Simulation summary

Q: What does r²SCAN give for a (111) slab of yttrium copper oxide (Y2CuO4) (Cmce) (outermost layer O, subsurface 2 Cu, from the bulk band edges)?
A: The ionization potential is 5.76 eV.

Q: What does r²SCAN give for the (100) surface of SrLa2O4 (Fd-3m) (ending in half a plane of Sr over 2 O, from the bulk band edges)?
A: The ionization potential is 4.74 eV.

Q: What does HSE give for a (11-23) slab of huntite-type yttrium gallium borate (outermost layer O, subsurface 2 O and B, from the bulk band edges)?
A: The ionization potential is 8.35 eV.

Task: estimate the r2SCAN+rVV10 result for a (100) slab of ammonium metaarsenite (P21/c) (outermost layer H, subsurface NH2O, from the bulk band edges).
Answer: ionization potential 5.28 eV

Task: estimate the r2SCAN+rVV10 result for a (100) slab of barium oxide (Ba4O3) (P-43m) (outermost layer half a layer of O, subsurface 2 Ba, from the bulk band edges).
Answer: ionization potential 2.58 eV

Task: estimate the r²SCAN result for a (111) slab of iron trigallide (P42/mnm) (outermost layer 2 Ga, subsurface Fe, from the bulk band edges).
Answer: ionization potential 4.71 eV

Task: estimate the HSE result for a (0001) slab of indium aluminum vanadium fluoride (InAlVF6) (P312) (outermost layer half a layer of In, subsurface 3 F, from the bulk band edges).
Answer: ionization potential 4.82 eV

Task: estimate the HSE result for a (101) slab of barium yttrium platinum oxide (BaY2PtO5) (P4/mbm) (outermost layer Y, subsurface O, from the bulk band edges).
Answer: ionization potential 4.93 eV

Task: estimate the r2SCAN+U result for a (100) slab of LuVO3 perovskite (outermost layer 2 O, subsurface Lu, from the bulk band edges).
Answer: ionization potential 4.21 eV

Task: estimate the HSE result for a (001) slab of paraelectric tin hexathiohypodiphosphate (outermost layer S, subsurface Sn, from the bulk band edges).
Answer: ionization potential 6.20 eV

Task: estimate the r²SCAN result for a (110) slab of Al1 B1 Cu2 Se4 (I-4) (outermost layer CuBSe2, subsurface Se, from the bulk band edges).
Answer: ionization potential 5.23 eV

Task: estimate the HSE result for a (11-1) slab of ordered Cd0.5Zn0.5Te0.25Se0.75 (C2) (outermost layer Te, subsurface CdZn, from the bulk band edges).
Answer: ionization potential 6.08 eV

Q: What does HSE give for the (100) surface of SmMg2H7 (P41212) (ending in H (out of MgH2) over MgH (out of MgH2), 2 H, H, H, Sm2Mg2H2, H, H, 2 H, MgH2, MgH2 and 2 H, from the bulk band edges) (remark: 4f levels left out)?
A: The ionization potential is 5.75 eV.

Q: What does r2SCAN+rVV10 give for the (0001) surface of BiSbTe3 (R3m) (ending in Te over Bi, from the bulk band edges)?
A: The ionization potential is 5.02 eV.

Q: What does r²SCAN give for the (111) surface of BaCF (C2/m) (ending in F over Ba, from the bulk band edges)?
A: The ionization potential is 4.92 eV.

Task: estimate the HSE result for a (100) slab of yttrium tungsten boride (YWB4) (Pbam) (outermost layer B (out of YWB), subsurface B, YW (out of YWB), B, B, B, B, YWB, B, B, YWB and B, from the bulk band edges).
Answer: ionization potential 4.54 eV